When the gas-phase ion-pair formation e⁻ + tBuNHNH2 → NHtBu⁺ (rearranged) + NH2⁻ + e⁻ (parent molecule: tert-butylhydrazine) is calculated with r²SCAN-D4//ωB97X-D3(BJ) (remark: not checked against measurements), the thermochemical threshold energy at 0 K is 6.88 eV. We ran CCSD(T)//ωB97X-D3(BJ) on dissociative electron attachment to gas-phase WFCl2 yielding Cl⁻ and WFCl (remark: not checked against measurements; includes a large, rough spin-orbit shift; a ground state's spin is unsure) and found that its thermochemical threshold energy at 0 K is 0.62 eV. We ran B2GP-PLYP-D3(BJ)//ωB97X-D3(BJ) on the gas-phase ion-pair formation e⁻ + CoF2 → CoF⁺ + F⁻ + e⁻ (remark: not checked against measurements) and found that its thermochemical threshold energy at 0 K is 10.63 eV. When e + AlH(CF3) → CF3 + AlH+ + 2e (dissociative ionization, gas phase) is calculated with CCSD(T)//ωB97X-D3(BJ) (remark: not checked against measurements), the thermochemical threshold energy at 0 K is 10.15 eV. We ran ωB97M-V//ωB97X-D3(BJ) on the gas-phase dissociative ionization e⁻ + HfHF2 → HfF2⁺ + H + 2 e⁻ (remark: not checked against measurements) and found that its thermochemical threshold energy at 0 K is 10.67 eV. We ran B2GP-PLYP-D3(BJ)//ωB97X-D3(BJ) on the gas-phase dissociative electron attachment e⁻ + BH2(OSiMe3) → BH2 + OSiMe3⁻ (remark: not checked against measurements) and found that its thermochemical threshold energy at 0 K is 3.57 eV. We ran r²SCAN-D4//ωB97X-D3(BJ) on dissociative electron attachment to gas-phase SF2Cl yielding Cl⁻ and SF2 (remark: not checked against measurements) and found that its thermochemical threshold energy at 0 K is -1.99 eV. When the gas-phase dissociative ionization e⁻ + [AlI3]2 → AlI3⁺ + AlI3 + 2 e⁻ is calculated with r²SCAN-D4//ωB97X-D3(BJ) (remark: not checked against measurements), the thermochemical threshold energy at 0 K is 10.18 eV. We ran CCSD(T)//ωB97X-D3(BJ) on the gas-phase dissociative electron attachment e⁻ + BMe2(NMe2) → BMe2⁻ + NMe2 (remark: not checked against measurements) and found that its thermochemical threshold energy at 0 K is 5.17 eV. When the gas-phase dissociative electron attachment e⁻ + MnMe(CO)4 → Mn(CO)4⁻ + CH3 is calculated with PBE0-D3(BJ)//ωB97X-D3(BJ) (remark: not checked against measurements), the thermochemical threshold energy at 0 K is -0.11 eV. We ran CCSD(T)//ωB97X-D3(BJ) on dissociative electron attachment to gas-phase MoH2F2 yielding H⁻ and MoHF2 (remark: not checked against measurements; a ground state's spin is unsure) and found that its thermochemical threshold energy at 0 K is 1.84 eV. When Cl⁻ formation from gaseous FeCl(CO)3 by electron-induced ion-pair dissociation, leaving Fe(CO)3⁺ is calculated with ωB97M-V//ωB97X-D3(BJ) (remark: not checked against measurements; far from the other functionals; a ground state's spin is unsure), the thermochemical threshold energy at 0 K is 6.69 eV. We ran ωB97M-V//ωB97X-D3(BJ) on the dissociative attachment of a free electron to SiH3 (gas phase, products SiH2⁻ and H) (remark: not checked against measurements) and found that its thermochemical threshold energy at 0 K is 1.84 eV. We ran r²SCAN-D4//ωB97X-D3(BJ) on the gas-phase reaction e + SiHBrI → SiHI + Br⁺ + 2e (remark: not checked against measurements) and found that its thermochemical threshold energy at 0 K is 14.78 eV. When O⁻ formation from gaseous ReOF4 by electron-induced ion-pair dissociation, leaving ReF4⁺ is calculated with B2GP-PLYP-D3(BJ)//ωB97X-D3(BJ) (remark: not checked against measurements), the thermochemical threshold energy at 0 K is 14.88 eV. We ran ωB97M-V//ωB97X-D3(BJ) on the gas-phase reaction e + SiF(OH)3 → Si(OH)3 + F⁺ + 2e (remark: not checked against measurements) and found that its thermochemical threshold energy at 0 K is 24.49 eV. When the gas-phase dissociative ionization e⁻ + ZrF2(NH2) → ZrF(NH2)⁺ + F + 2 e⁻ is calculated with PBE0-D3(BJ)//ωB97X-D3(BJ) (remark: not checked against measurements), the thermochemical threshold energy at 0 K is 13.36 eV. We ran CCSD(T)//ωB97X-D3(BJ) on the gas-phase dissociative ionization e⁻ + CCl4 → CCl3 + Cl⁺ + 2 e⁻ and found that its thermochemical threshold energy at 0 K is 15.80 eV. We ran ωB97M-V//ωB97X-D3(BJ) on the gas-phase dissociative electron attachment e⁻ + CoMe(CO)2 → CoMe(CO)⁻ + CO (remark: not checked against measurements; spin-contaminated) and found that its thermochemical threshold energy at 0 K is -0.29 eV. When the electron-induced cleavage of a free GeCl2(NH2)2 molecule into neutral GeCl2(NH2), the NH2⁺ fragment ion and 2 outgoing electrons is calculated with CCSD(T)//ωB97X-D3(BJ) (remark: not checked against measurements), the thermochemical threshold energy at 0 K is 14.85 eV. We ran B2GP-PLYP-D3(BJ)//ωB97X-D3(BJ) on F⁻ formation from gaseous SnOF2 by electron-induced ion-pair dissociation, leaving SnOF⁺ (remark: not checked against measurements; a ground state's spin is unsure) and found that its thermochemical threshold energy at 0 K is 10.36 eV. We ran PBE0-D3(BJ)//ωB97X-D3(BJ) on the gas-phase ion-pair formation e⁻ + VF5 → VF4⁺ + F⁻ + e⁻ (remark: not checked against measurements) and found that its thermochemical threshold energy at 0 K is 9.86 eV. We ran CCSD(T)//ωB97X-D3(BJ) on dissociative ionization of gaseous Hf(NCO) to Hf + NCO⁺ + 2 e⁻ by electron impact (remark: not checked against measurements; an atom's spin-orbit lowering may be too small) and found that its thermochemical threshold energy at 0 K is 17.00 eV. When the gas-phase dissociative electron attachment e⁻ + BCl2(Me-amd) → BCl2⁻ + Me-amd (Me-amd: N,N'-dimethylacetamidinato) is calculated with r²SCAN-D4//ωB97X-D3(BJ) (remark: not checked against measurements), the thermochemical threshold energy at 0 K is 3.84 eV. When F⁻ formation from gaseous TiF(OH) by electron-induced ion-pair dissociation, leaving Ti(OH)⁺ is calculated with CCSD(T)//ωB97X-D3(BJ) (remark: not checked against measurements), the thermochemical threshold energy at 0 K is 9.91 eV. When e + (CF3)2C=CH2 → (CF3)2CCH + H+ + 2e (dissociative ionization, gas phase) (parent molecule: hexafluoroisobutene) is calculated with CCSD(T)//ωB97X-D3(BJ), the thermochemical threshold energy at 0 K is 18.46 eV. We ran CCSD(T)//ωB97X-D3(BJ) on F⁻ formation from gaseous RuHF by electron-induced ion-pair dissociation, leaving RuH⁺ (remark: not checked against measurements; a ground state's spin is unsure) and found that its thermochemical threshold energy at 0 K is 9.31 eV. We ran CCSD(T)//ωB97X-D3(BJ) on the gas-phase dissociative ionization e⁻ + SiMe2(NEt2) → SiMe(NEt2)⁺ + CH3 + 2 e⁻ (remark: not checked against measurements) and found that its thermochemical threshold energy at 0 K is 9.45 eV. When the gas-phase dissociative ionization e⁻ + VOBr → VBr + O⁺ + 2 e⁻ is calculated with CCSD(T)//ωB97X-D3(BJ) (remark: not checked against measurements; a large triples correction), the thermochemical threshold energy at 0 K is 20.28 eV. We ran ωB97M-V//ωB97X-D3(BJ) on the gas-phase dissociative ionization e⁻ + PH2(OMe) → PH2⁺ + OCH3 + 2 e⁻ (remark: not checked against measurements) and found that its thermochemical threshold energy at 0 K is 13.05 eV. When the gas-phase dissociative electron attachment e⁻ + CF3CH2 → CF3CH + H⁻ (parent molecule: 2,2,2-trifluoroethyl radical) is calculated with ωB97M-V//ωB97X-D3(BJ) (remark: not checked against measurements), the thermochemical threshold energy at 0 K is 4.04 eV. When the gas-phase dissociative electron attachment e⁻ + YBr2 → YBr + Br⁻ is calculated with CCSD(T)//ωB97X-D3(BJ) (remark: not checked against measurements), the thermochemical threshold energy at 0 K is 0.92 eV.